{"compound": "F at the Σ17 (410)[001] symmetric tilt grain boundary in fcc Cu", "system": "one solute atom per 0.79 nm²", "method": "GGA-PBEsol", "remark": "the same calculation in r2SCAN missed its lab check", "minimum segregation energy over all sites, relative to a substitutional site in bulk Cu (negative if bound) [eV]": -1.08}
{"compound": "cation-anion co-doped bulk Al0.75Sc0.25N in the graphite-like hexagonal phase (sheets held planar, Si replacing 8.33% of cations and C replacing 8.33% of anions)", "system": "stress-free, one quasi-random Al32Sc12Si4C4N44 cell", "method": "r²SCAN+rVV10", "remark": "not checked against measurements", "lattice constant a [angstrom]": 3.379, "c [angstrom]": 4.299}
{"compound": "the reaction Ir(acac)(CO)2* → Ir(CH3C(O)CC(CH3)O)(CO)2* + H* on Ir(111) precovered with 7.4 O per nm²", "system": "1.61 nm² cell, acac: acetylacetonate", "method": "harmonic transition-state theory on rev-vdW-DF2", "remark": "this method missed its lab check on clean surfaces' barriers; the barrier may be far too high, as the path may not begin at the reactant's lowest pose; may be too fast, as any rise to the separated fragments isn't counted", "log₁₀ of the forward rate constant k_f (s⁻¹) at 200 °C": -3.1, "log₁₀ of the forward rate constant k_f (s⁻¹) at 300 °C": -0.4, "log₁₀ of the forward rate constant k_f (s⁻¹) at 400 °C": 1.5}
{"compound": "luzonite-type Ga0.75Al0.25As", "system": "F incorporated on the As sublattice (F(As)), an ordered alloy", "method": "r²SCAN with HSE06 band edges", "highest stable charge state [e]": 2}
{"compound": "gas-phase ion-pair formation e⁻ + Mo(NMe2)3 → Mo(NMe2)2⁻ + NMe2⁺ (rearranged) + e⁻", "method": "r²SCAN-D4//ωB97X-D3(BJ)", "remark": "not checked against measurements", "0 K thermochemical threshold energy [eV]": 8.69}
{"compound": "amorphous InGaZnO_x (In/Ga/Zn molar ratio 1/4/1)", "system": "O atom (bonded to 3 Ga and 1 Zn; 2.94 Å from the defect) at an O vacancy (charge +2; the missing O was bonded to 2 Ga and 1 Zn; nearest metals Ga at 2.3 Å, Zn at 2.4 Å, Ga at 2.6 Å, Ga at 3.5 Å and Ga at 3.6 Å)", "method": "r²SCAN", "remark": "not checked against measurements; a learned potential made the glass; without the cell's charged background, about 0.2 eV higher per unit of positive charge; with the core hole its sign may differ", "initial-state O 1s core-level binding energy shift relative to the O average in the defect-free film [eV]": 0.22, "initial-state O 1s core-level binding energy shift relative to the same atom in the defect-free structure [eV]": 0.30}
{"compound": "(0001)-oriented β-Si3N4 covered by NH2 and NH species at respective areal densities of 6.0 and 6.0 per nm²", "system": "etch step (*N)2(*NH)Si(CF3) + HF(g) + H2O(g) → (*N)2SiF(CF3) + *NH2 + H2O(g) (HF breaking the Si-N back bond (to *NH), with H2O as the proton's relay), 1.50 nm² cell", "method": "HSE06-D3(BJ)//r²SCAN+rVV10", "remark": "not checked against measurements; a proton is already shared or passed in the adsorbed state", "co-adsorption energy of the two reactant molecules (negative if bound) [eV]": -1.34}
{"compound": "amorphous In-Zn oxide (In:Zn = 1:2)", "system": "Zn atom (bonded to 4 O; 3.31 Å from the defect) at an O vacancy with one H 2.9 Å away (charge -1; as H on metal; the missing O was bonded to 4 Zn; the metals nearest to the vacant site are Zn at 1.5 Å, Zn at 1.6 Å, Zn at 1.8 Å, Zn at 2.3 Å and Zn at 3.2 Å)", "method": "LAK on r²SCAN geometries", "remark": "such values missed their lab check; a learned potential made the glass; it may ionize in a larger cell; metals trap two of the electrons, and in HSE06 such forms are almost never as stable as charge +1", "⁶⁷Zn quadrupolar coupling constant C_Q [MHz]": 23.4}
{"compound": "added oxygen atom in amorphous W2N", "system": "in one cell, at the highest saddle of the easiest endless path, with nearby atoms W 1.94, W 1.97, W 1.99 Å away, without zero-point energy", "method": "PBEsol on rescaled r²SCAN geometries", "remark": "not checked against measurements; the glass itself settled at a site, which makes this unsure; a cell of the glass isn't fully settled; the settled glass's own saddles weren't calculated, which makes the barrier unsure; a most stable site has a host atom moved to another place, and a lower one may have been missed; for H in metallic glasses such barriers are mostly above the measured ones; a learned potential made the glass", "diffusion activation energy [eV]": 3.26}
{"compound": "[Ge(C4H4O5)(OH)3]⁻(aq)", "system": "trigonal bipyramidal, singlet, ligand bound by 1 alcohol O and 1 carboxyl O, protonated at carboxyl O; ligand, in any protonation state: L-malate", "method": "ωB97M-V/SMD//B3LYP-D4 with 12 explicit outer waters", "total outer-water charge (IAO) [e]": -0.18}
{"compound": "rupture of the Si–N bond of Si(OSiH3)(NH2)2-NHSiH3 (a model cluster for silicon oxynitride) by a water molecule with the aid of NH3 in aqueous solution", "system": "3 further explicit waters, etchant at 1 mol/L, associative path", "method": "ωB97M-V/C-PCM//B3LYP-D4", "remark": "this method missed its lab check; the change with temperature is unreliable; probably overstates the barrier, as another protonated group would leave first; ωB97M-V's Si-N barriers are far below those from measured etch rates", "log10 of the reaction rate per bond in 1/s from the Eyring equation at 80 °C with 1 M etchant": 2.0}
{"compound": "N vacancy near the interface of SiO2 on polar Al0.25Ga0.75N surfaces", "system": "3.9 Å into the Al0.25Ga0.75N from interface 1, the metal face, (0001), of Al0.25Ga0.75N against SiO2, at a site bonded to 2 Al + 2 Ga", "method": "HSE06", "remark": "one site in one model; this method missed its lab check", "isotropic Ga-69 hyperfine coupling constant of the atom with the largest spin density, charge state 0 [MHz]": 1545.6}
{"compound": "alpha-Al2O3", "space_group": "R-3c", "system": "Zr on Al's site next to interstitial H, charge -1, spin 1/2, about C1 symmetry, nucleus: Al with 6 O at 1.83 to 1.98 Å, 3.66 Å from the atom with the most spin", "method": "PBEsol on HSE06 geometries", "quadrupole coupling constant C_Q(²⁷Al) [MHz]": -3.06, "Voronoi atomic spin population ρ [electrons]": 0.003}
{"compound": "the reaction Ru(chd)(CO)3* → Ru(cyclo[CH2CHCHCHCHCH])(CO)3* + H* on Ru(0001) precovered with 3.8 CO per nm²", "system": "1.59 nm² cell, chd: 1,3-cyclohexadiene", "method": "r²SCAN+rVV10//rev-vdW-DF2", "remark": "the same calculation in rev-vdW-DF2 missed its lab check on clean surfaces' barriers", "reaction barrier measured from the adsorbed reactant [eV]": 1.16, "E_TS relative to the gas-phase reactant [eV]": -3.27}
{"compound": "bare wurtzite ZnO(10-10)", "system": "ordered monolayer of the phosphonic acid C11H25O4P (R-PO(OH)2 → RPO3H* + H*, R = 11-hydroxyundecyl, H* on a surface anion), 2.98 molecules per nm², 1 per cell", "method": "BEEF-vdW on rev-vdW-DF2 geometries", "remark": "this kind of calculation missed its lab check; such changes were mostly too negative", "ΔWF upon coating (vacuum-level offset, band bending not included) [eV]": -1.14}
{"compound": "(101)-oriented alpha-cristobalite SiO2 with a silanol number of 4.9 OH/nm2 (all single silanols)", "system": "reaction O-WF5* + iPrOH → O-WF4(OiPr)* + HF (co-reactant's ligand exchange; following O-H* + WF6 → O-WF5* + HF; the grafted W is bonded to one O of the surface), 1.63 nm² cell", "method": "HSE06-D3(BJ)//r²SCAN+rVV10 with a ωB97M-V cluster correction", "remark": "r2SCAN+rVV10 missed its lab check on barriers", "activation energy E_a measured from the adsorbed state [eV]": 1.11, "TS energy relative to isolated reactants [eV]": 0.16, "reverse barrier from the adsorbed products [eV]": 0.77}
{"compound": "amorphous GeS2 network", "system": "reaction S-S + CH3OH → S-OCH3 + H-S of one molecule with one S-S bond, lowest found in a search over such bonds", "method": "r²SCAN on r²SCAN+rVV10 geometries", "remark": "barely checked against measurements; a learned potential made the glass; probably about 0.2 eV too low, to judge by coupled cluster on molecules; a higher saddle may lie on the way", "E_TS (vs. free gas + empty glass) [eV]": 2.49}
{"compound": "oxygen vacancy near the a-HfO2/a-InGaZnO4 interface", "system": "2.0 Å into the amorphous InGaZnO4 from interface 2", "method": "HSE06", "remark": "one site in one model; one charge is only metastable; the glass itself may hold the carrier; a nearby site is lower; a lower state of another sort isn't counted; a lower structure may be missing; this method missed its lab check", "defect level (+2/0) above E_V of a-InGaZnO4 [eV]": 3.01}
{"compound": "hydroxylated monoclinic HfO2(001), with 7.6 bridging OH per nm²", "system": "N atom (in C11H24HfN3; bonded to H, 2 C and Hf; donating an H bond to O) of reacted HfCp(NMe2)3 (turned into C11H24HfN3 (with H from the slab, on Hf and O)), coverage 0.95 per nm²", "method": "PBEsol ΔSCF on r²SCAN+rVV10 geometries", "remark": "not checked against measurements; other products may be lower", "N 1s CLS referenced to N bonded to 2 C and Hf in free CpHf(NMe2)3, average of 3 like atoms [eV]": 1.88}
{"compound": "aluminum (110) (clean starting surface, added oxygen coverage 8.9 nm⁻²)", "system": "recoil ejection of Al from the surface, kick along the outward normal to the Al atom, which has 2 Al-Al and 4 Al-O bonds to the surface and lies 0.49 Å below the highest atom, 0.90 nm² cell at 0 K", "method": "r²SCAN molecular dynamics", "remark": "this method missed its lab check on differences between elements' cohesive energies; from the kinematics of one elastic head-on hit from behind, so not a sputtering threshold", "minimum He ion energy needed to transfer the threshold recoil energy [eV]": 33.0, "minimum Ne ion energy needed to transfer the threshold recoil energy [eV]": 15.2, "minimum Ar ion energy needed to transfer the threshold recoil energy [eV]": 15.4, "minimum Kr ion energy needed to transfer the threshold recoil energy [eV]": 20.1, "minimum Xe ion energy needed to transfer the threshold recoil energy [eV]": 26.2, "threshold incident electron energy E_th for knock-on ejection [keV]": 158}
{"compound": "amorphous InGaZnO_x (In/Ga/Zn molar ratio 10/1/1)", "system": "O atom (bonded to 1 In and 3 Zn; 3.78 Å from the defect) at interstitial H (charge +1; as a hydroxyl; nearest metals In at 2.6 Å, Ga at 2.7 Å, In at 2.7 Å, In at 3.3 Å and In at 3.4 Å)", "method": "HSE06 on r²SCAN geometries", "remark": "such values missed their lab check; a learned potential made the glass; includes a lasting rearrangement of the glass", "¹⁷O quadrupole coupling constant (C_Q) [MHz]": -1.87}
{"compound": "amorphous In-Ga-O with In:Ga = 1:2", "system": "Ga atom (neighbours O at 1.86, 1.87 and 1.89 Å; H at 1.52 Å; nearest metal Ga at 3.03 Å; 1.52 Å from the defect) at an O vacancy holding one H (charge -1; as H on metal; the missing O was bonded to 3 Ga; nearest metals Ga at 2.0 Å, Ga at 2.0 Å, Ga at 2.6 Å, In at 3.2 Å and Ga at 3.3 Å)", "method": "HSE06 on r²SCAN geometries", "remark": "such values missed their lab check; a learned potential made the glass; metals trap two of the electrons, and in HSE06 such forms are almost never as stable as charge +1", "⁷¹Ga C_Q [MHz]": -28.4, "quadrupolar asymmetry": 0.07}
{"compound": "argutite (germania)", "system": "Nb incorporated on the Ge sublattice (Nb(Ge)), net spin 0 μB at charge +1 and 1 μB at charge 0", "method": "r²SCAN", "remark": "such values missed their lab check", "Franck–Condon shift d_FC in charge state +1, from the geometry of charge state 0 [eV]": 0.75, "mean number of phonons emitted (Huang–Rhys factor) on relaxing in charge state +1 from the charge 0 geometry": 10, "1D effective phonon energy ħΩ, charge +1, +1/0 CCD [meV]": 63, "Franck–Condon shift d_FC in charge state 0, from the geometry of charge state +1 [eV]": 0.74, "mean number of phonons emitted (Huang–Rhys factor) on relaxing in charge state 0 from the charge +1 geometry": 10, "1D effective phonon energy ħΩ, charge 0, +1/0 CCD [meV]": 62}
{"compound": "wurtzite GaN", "space_group": "P63mc", "system": "Sc on Ga's site next to interstitial F, net spin 0 μB at charge +1 and 1 μB at charge 0", "method": "HSE06", "remark": "the same atoms are lower as another defect; one charge is never the lowest (negative U); one vibration describes it poorly; such barriers missed their lab check, and real ones can be far lower", "electron capture barrier E_b (classical, CCD, initial charge state q = +1) [eV]": 0.15, "classical thermal barrier for hole capture from the 1D configuration-coordinate model, starting charge state 0 [eV]": 0.43}
{"compound": "TaF5* on Si-terminated TaSi2(10-12) precovered by CH3* at 6.5 nm⁻²", "system": "1.53 nm² cell", "method": "RPBE//rev-vdW-DF2", "remark": "the same calculation in rev-vdW-DF2 missed its lab check on clean surfaces; the surface itself rearranges; it binds differently on the clean surface", "adsorption energy relative to that on the clean surface (positive = destabilized) [eV]": 0.24}
{"compound": "Sn-doped cubic BN (F-43m) with 1.56% of the B sites substituted (1.3×10²¹ cm⁻³)", "system": "periodic array of neutral dopants, at the undoped r2SCAN lattice, no spin-orbit coupling", "method": "LAK on r²SCAN geometries", "remark": "not checked against measurements", "free-electron density normalized to the dopant density (n/N_dop)": 1}
{"compound": "PtClF(CO)2 + HF → PtF2(CO)2 + HCl (gas-phase protonolysis)", "method": "ωB97X-D3(BJ)", "S(TS) − S(separated reactants) at 298 K and 1 bar on the singlet spin surface [J/(mol K)]": -142.9, "ΔZPVE from the separated reactants to the singlet TS [kJ mol⁻¹]": -1.6}
{"compound": "aqueous [WO3Cl2]³⁻", "system": "trigonal bipyramidal, doublet", "method": "ωB97M-V/SMD//B3LYP-D4 with no outer waters", "energy of the highest occupied molecular orbital [eV]": -5.416, "E(LUMO) (may correspond to a diffuse state) [eV]": 0.937, "implicit solvation energy [kJ mol⁻¹]": -1804.8, "dipole moment μ about the centre of mass [D]": 2.82}
{"compound": "amorphous In-Zn oxide (In:Zn = 1:1)", "system": "O atom (bonded to 2 In and 3 Zn at 2.14 to 2.35 Å), defect-free, quenched sample 5", "method": "r²SCAN", "remark": "such values missed their lab check; a learned potential made the glass", "¹⁷O quadrupole coupling constant (C_Q) [MHz]": 1.79, "quadrupolar asymmetry": 0.73}
{"compound": "SiH2I2 adsorbed on the Si-terminated Mo5Si3(110) surface", "method": "optB88-vdW//rev-vdW-DF2", "remark": "the same calculation in rev-vdW-DF2 missed its lab check on binding energies; some starts fell apart, so it may be short-lived", "adsorption free energy in the harmonic approximation at 200 °C and 10 Pa [eV]": -0.62, "adsorption free energy in the harmonic approximation at 300 °C and 10 Pa [eV]": -0.35, "adsorption free energy in the harmonic approximation at 400 °C and 10 Pa [eV]": -0.08}
{"compound": "hydroxylated anatase TiO2(001) surface (4.7 terminal OH/nm²)", "system": "N atom (bonded to 3 H, and to Ti of the surface) of intact adsorbed NH3, coverage 0.78 per nm²", "method": "PBEsol ΔSCF on r²SCAN+rVV10 geometries", "remark": "the real surface's full reconstruction is left out; at best metastable, as a reacted form is lower", "N 1s BE (vs. E_vac of the adsorbate-free surface, one-point calibration to experiment) [eV]": 405.76}
{"compound": "Ge(110) surface with its remaining dangling bonds terminated by H", "system": "reaction SiF4(g) → SiF3* + F* (dissociative adsorption) at two bonded surface atoms (bare Ge and bare Ge), 1.36 nm² cell", "method": "transition-state theory on rev-vdW-DF2//r²SCAN+rVV10", "remark": "r2SCAN+rVV10 missed its lab check on barriers; a higher saddle may lie on the way", "log10 of the reaction rate per free site in s⁻¹ from the gas at 1 Torr and 300 °C": -4.9, "log10 of the reaction rate per free site in s⁻¹ from the gas at 1 Torr and 400 °C": -3.9, "log10 of the reaction rate per free site in s⁻¹ from the gas at 1 Torr and 500 °C": -3.1, "log10(k/s⁻¹) from the adsorbed state at 300 °C": 3.8}